tetragonal AgAl in I4mm, neutral Ag vacancy defect (site 2 of 4), 24-atom cell, Al-rich
functional: PBEsol
formation energy: 0.76 eV

orthorhombic ordered In0.5Ga0.5P0.75As0.25 in Amm2, neutral Ga vacancy defect (next to 4 P), 32-atom cell, from the pure elements
functional: r2SCAN
formation energy: 4.66 eV

TiNb5C3 in R3, neutral C vacancy, 36-atom cell, from the pure elements
functional: HSE06
remark: doubtful: it includes the strain energy of another functional's geometry
formation energy: 3.05 eV

trigonal Y3PdNiCuAl3 in P3, neutral Pd-on-Al antisite defect, 27-atom cell, from the pure elements
functional: HSE06
remark: doubtful: it includes the strain energy of another functional's geometry
formation energy: -0.29 eV

hexagonal YPtPdIn in P6_3mc, neutral Pt vacancy defect, 32-atom cell, from the pure elements
functional: r2SCAN
formation energy: 2.14 eV

BaAuSn in Imm2, neutral Au vacancy, 24-atom cell, from the pure elements
functional: SevenNet-l3i5 (machine-learned potential)
formation energy: 1.06 eV

tetragonal Y4RuPt3 in P4/mmm, neutral Pt vacancy defect (site 1 of 2), 32-atom cell, from the pure elements
functional: r2SCAN
formation energy: 2.25 eV

tetragonal Au2Ag in I4_1/amd, neutral Au self-interstitial, 24-atom cell, Au-rich
functional: r2SCAN
formation energy: 3.96 eV

trigonal MgLaPt in P31m, neutral C interstitial, 27-atom cell, from the pure elements
functional: rev-vdW-DF2
remark: doubtful: it includes the strain energy of another functional's geometry
formation energy: 1.57 eV

Pt2GaSi in P21/m, neutral Ga-on-Si antisite, 32-atom cell, from the pure elements
functional: HSE06
remark: doubtful: it includes the strain energy of another functional's geometry
formation energy: 0.12 eV

Bi2Sb2S3 in R-3m, neutral Bi-on-Sb antisite, 28-atom cell, from the pure elements
functional: PET-OMat-S+D3(BJ) (machine-learned potential)
formation energy: 0.02 eV

tetragonal Mg3Pt2Au in P4/mmm, neutral Au vacancy defect, 54-atom cell, from the pure elements
functional: HSE06
remark: doubtful: it includes the strain energy of another functional's geometry
formation energy: 0.99 eV